DFT results

AgHf2Ti (space group P4/mmm) by PBEsol => Debye temperature (elastic) 264.7 K
AuPd2Zr (space group I4/mmm) by HSE06 => Debye temperature (elastic) 314.3 K
CdMgO2 (space group R3m) by MACE-MPA-0 (machine-learned potential) => Debye temperature (elastic) 350.0 K
ZrGe5N8 (space group R-3m) by PBEsol => Debye temperature (elastic) 681.5 K